Within PBEsol, TiZrO4 (space group C2/m) (-1.5% uniaxial strain along [001]) is found to have a directionally averaged hole effective mass (harmonic mean) of 2.764 m_e, an optical transition energy (median) of 6.651 eV, an energy difference ΔE with respect to the unstrained lattice of 1.666 meV atom⁻¹ and a longitudinal stress in uniaxial tension (+) or compression (−) of -2.490 GPa.